orthorhombic BeAlSnP$_{3}$ in Imm2, no. 44 by HSE06 with spin-orbit coupling where it matters, at 300 K => density of states effective mass for electrons m$_{de}$ with the HSE06 hybrid functional 0.70 m_0
tetragonal ZnSnP$_{2}$ in P-4m2, no. 115 by HSE06 with spin-orbit coupling where it matters, at 300 K => density of states effective mass for electrons m$_{de}$ with the HSE06 hybrid functional 0.31 m_0
rhombohedral Cd$_{5}$SeS$_{4}$ in R3m, no. 160 by HSE06 with spin-orbit coupling where it matters, at 300 K => density of states effective mass for electrons m$_{de}$ with the HSE06 hybrid functional 0.16 m_0
rhombohedral Bi$_{2}$Te$_{3}$ in R-3m, no. 166 by HSE06 with spin-orbit coupling where it matters, at 300 K => density of states effective mass for electrons m$_{de}$ with the HSE06 hybrid functional 0.50 m_0
tetragonal InAlS$_{2}$ in I4/mcm, no. 140 by HSE06 with spin-orbit coupling where it matters, at 300 K => density of states effective mass for electrons m$_{de}$ with the HSE06 hybrid functional 0.23 m_0
tetragonal Cd$_{5}$OS$_{4}$ in I-4m2, no. 119 by HSE06 with spin-orbit coupling where it matters, at 300 K => density of states effective mass for electrons m$_{de}$ with the HSE06 hybrid functional 0.17 m_0
wurtzite-stannite Cu$_{2}$HgSiSe$_{4}$ by HSE06 with spin-orbit coupling where it matters, at 300 K => density of states effective mass for electrons m$_{de}$ with the HSE06 hybrid functional 0.12 m_0
Ca2OBr2 in Ibam, carriers: electrons by HSE06 with spin-orbit coupling where it matters, at 300 K => density of states effective mass for electrons m$_{de}$ with the HSE06 hybrid functional 0.35 m_0
ZnBe2Te3 in Cc by HSE06 with spin-orbit coupling where it matters, at 300 K => density of states effective mass for electrons m$_{de}$ with the HSE06 hybrid functional 0.99 m_0
monoclinic ZrSeS$_{2}$ in P2$_{1}$/m, no. 11, carriers: electrons by HSE06 with spin-orbit coupling where it matters, at 300 K => density of states effective mass for electrons m$_{de}$ with the HSE06 hybrid functional 1.68 m_0
Zr2Se5S in Pm, carriers: electrons by HSE06 with spin-orbit coupling where it matters, at 300 K => density of states effective mass for electrons m$_{de}$ with the HSE06 hybrid functional 1.06 m_0
rhombohedral YCuZn$_{2}$Te$_{4}$ in R3m, no. 160 by HSE06 with spin-orbit coupling where it matters, at 300 K => density of states effective mass for electrons m$_{de}$ with the HSE06 hybrid functional 1.37 m_0
rhombohedral GaAl$_{4}$As$_{5}$ in R3m, no. 160 by HSE06 with spin-orbit coupling where it matters, at 300 K => density of states effective mass for electrons m$_{de}$ with the HSE06 hybrid functional 0.75 m_0
hexagonal In$_{2}$Se$_{3}$ in P6$_{3}$mc, no. 186, carriers: both by HSE06 with spin-orbit coupling where it matters, at 300 K => density of states effective mass for electrons m$_{de}$ with the HSE06 hybrid functional 1.41 m_0, m*$_{DOS}$,h (HSE06) 3.42 m_0
α-GeSe by HSE06 with spin-orbit coupling where it matters, at 300 K => density of states effective mass for electrons m$_{de}$ with the HSE06 hybrid functional 1.10 m_0